Simulation summary

* TiO2-ended tetragonal SrTiO3(001) after HF adsorption at 14.9 per nm² on the bare surface, 1.21 nm² cell: r2SCAN+rVV10 (remark: a rebuilt layer, which a real surface needn't reach) average Bader charge, before surface modification, on surface Sr atoms that receive 1 added F 1.62 e, final-state mean Bader charge of surface strontium bonded to 1 added F 1.63 e, mean d(Sr–O) of intact back bonds, pre-modification, surface Sr receiving 1 added F 2.692 Å, mean Sr–O back-bond length after modification, intact back bonds of surface Sr bonded to 1 added F 2.830 Å